First-principles data

A Zn atom (bonded to 4 O; 3.50 Å from the defect) at interstitial H (charge -1; as H on metal; nearest metals Zn at 1.7 Å, In at 2.0 Å, Zn at 3.0 Å, In at 3.0 Å and Zn at 3.5 Å) in a-In–Ga–Zn–O with cation ratio In:Ga:Zn = 2:1:3 was studied in r2SCAN (remark: not checked against measurements; a learned potential made the glass; usually not the lowest form at this charge; without the cell's charged background, about 0.2 eV higher per unit of positive charge; with the core hole its sign may differ), where its initial-state contribution to the Zn 1s binding energy shift from the average over Zn atoms in the defect-free film equals -0.14 eV and its defect-induced initial-state shift in the Zn 1s binding energy of the same atom equals -0.03 eV. A Zn atom (bonded to 5 O; 3.77 Å from the defect) at an O vacancy (charge +2; the missing O was bonded to 1 In and 3 Zn; nearest metals Zn at 1.8 Å, Zn at 2.4 Å, Zn at 2.5 Å, Zn at 2.9 Å and In at 3.2 Å) in a-In–Ga–Zn–O with cation ratio In:Ga:Zn = 5:1:6 was studied in r2SCAN (remark: not checked against measurements; a learned potential made the glass; without the cell's charged background, about 0.2 eV higher per unit of positive charge; with the core hole its sign may differ), where its initial-state contribution to the Zn 1s binding energy shift from the average over Zn atoms in the defect-free film equals -0.14 eV and its defect-induced initial-state shift in the Zn 1s binding energy of the same atom equals -0.09 eV.